gaseous MoCl5(NCO), name: pentachloro(isocyanato)molybdenum | ωB97X-D3(BJ) | ∠(Cl–Mo–N)_max: 170 deg